[DFT (PBEsol)] KLiZnSe2 (I-4m2, #119): shear modulus (Hill average) = 15.45 GPa, Young's modulus (Hill average) = 39.32 GPa, elastic constant C11 = 71.55 GPa, elastic constant C12 = 8.78 GPa, elastic constant C13 = 13.77 GPa
[SevenNet-0 (machine-learned potential)] Ca2GaIO6 (R3, #146): shear modulus (Hill average) = 27.78 GPa, Young's modulus (Hill average) = 71.11 GPa, elastic constant C11 = 122.2 GPa, elastic constant C12 = 50.71 GPa, elastic constant C13 = 28.57 GPa, elastic constant C33 = 61.82 GPa
[PET-OMat-S (machine-learned potential)] RhCo4 (R-3m, #166): shear modulus (Hill average) = 102.9 GPa, Young's modulus (Hill average) = 258.3 GPa, elastic constant C11 = 347.4 GPa, elastic constant C12 = 106.3 GPa, elastic constant C13 = 77.89 GPa, elastic constant C33 = 360.1 GPa
[rVV10] Hf2SnSSe5 (Cm, #8): shear modulus (Hill average) = 17.76 GPa, Young's modulus (Hill average) = 45.64 GPa, Poisson's ratio (Hill average) = 0.285
[DFT (PBEsol)] HfNiC (P-62m, #189): shear modulus (Hill average) = 111.3 GPa, Young's modulus (Hill average) = 291.9 GPa, elastic constant C11 = 375.4 GPa, elastic constant C12 = 200.4 GPa, elastic constant C13 = 187.4 GPa, elastic constant C33 = 414.3 GPa
[PET-OMAD-S (machine-learned potential)] NbCd3 (Pm-3m, #221): shear modulus (Hill average) = 53.16 GPa, Young's modulus (Hill average) = 137.1 GPa, elastic constant C11 = 159.0 GPa, elastic constant C12 = 82.83 GPa, elastic constant C44 = 66.49 GPa, Poisson's ratio (Hill average) = 0.289
[SevenNet-l3i5 (machine-learned potential)] SrZrBi2O8 (C2/m, #12): shear modulus (Hill average) = 52.09 GPa, Young's modulus (Hill average) = 135.9 GPa, Poisson's ratio (Hill average) = 0.305, longitudinal speed of sound in a polycrystal = 5.275 km/s, transverse speed of sound in a polycrystal = 2.796 km/s, elastic Debye temperature = 376.8 K
[DFT (PBEsol)] In3AlAs3Sb (R3m, #160): shear modulus (Hill average) = 25.99 GPa, Young's modulus (Hill average) = 67.22 GPa, elastic constant C11 = 92.16 GPa, elastic constant C12 = 36.94 GPa, elastic constant C13 = 31.65 GPa, elastic constant C33 = 103.2 GPa
[PET-OMat-S (machine-learned potential)] BaScMg2In2 (P-3m1, #164): shear modulus (Hill average) = 20.58 GPa, Young's modulus (Hill average) = 51.08 GPa, elastic constant C11 = 76.30 GPa, elastic constant C12 = 29.06 GPa, elastic constant C13 = 11.16 GPa, elastic constant C33 = 51.39 GPa
[PET-MAD-S 1.6 (machine-learned potential)] PbSi3CGe3 (Pmm2, #25): shear modulus (Hill average) = 47.96 GPa, Young's modulus (Hill average) = 120.4 GPa, Poisson's ratio (Hill average) = 0.256, longitudinal speed of sound in a polycrystal = 5.244 km/s, transverse speed of sound in a polycrystal = 3.005 km/s, elastic Debye temperature = 363.9 K
[MACE-MPA-0 (machine-learned potential)] La2CoGaSb (P4/mmm): shear modulus (Hill average) = 24.24 GPa, Young's modulus (Hill average) = 63.24 GPa, elastic constant C11 = 70.93 GPa, elastic constant C12 = 53.51 GPa, elastic constant C13 = 24.51 GPa, elastic constant C33 = 145.1 GPa
[DFT (PBEsol)] InBiO4 (Cmmm, #65): shear modulus (Hill average) = 59.14 GPa, Young's modulus (Hill average) = 156.6 GPa, Poisson's ratio (Hill average) = 0.324, longitudinal speed of sound in a polycrystal = 5.331 km/s, transverse speed of sound in a polycrystal = 2.720 km/s, elastic Debye temperature = 381.7 K
[PET-OMat-S (machine-learned potential)] Al2Ni3In (R-3m, #166): shear modulus (Hill average) = 41.22 GPa, Young's modulus (Hill average) = 111.5 GPa, elastic constant C11 = 202.0 GPa, elastic constant C12 = 90.95 GPa, elastic constant C13 = 98.37 GPa, elastic constant C33 = 158.3 GPa
[DFT (PBEsol)] ordered Ga0.5Al0.5Sb (P3m1, #156): shear modulus (Hill average) = 29.03 GPa, Young's modulus (Hill average) = 73.56 GPa, elastic constant C11 = 95.89 GPa, elastic constant C12 = 35.03 GPa, elastic constant C13 = 25.06 GPa, elastic constant C33 = 111.8 GPa
[DFT (PBEsol)] Mg3Hg3S4Se2 (P3m1, #156): shear modulus (Hill average) = 15.01 GPa, Young's modulus (Hill average) = 41.23 GPa, elastic constant C11 = 76.37 GPa, elastic constant C12 = 47.59 GPa, elastic constant C13 = 40.71 GPa, elastic constant C33 = 79.29 GPa
[SevenNet-0 (machine-learned potential)] YScGe2 (Amm2, #38): shear modulus (Hill average) = 21.30 GPa, Young's modulus (Hill average) = 58.88 GPa, Poisson's ratio (Hill average) = 0.382, longitudinal speed of sound in a polycrystal = 4.521 km/s, transverse speed of sound in a polycrystal = 1.974 km/s, elastic Debye temperature = 239.8 K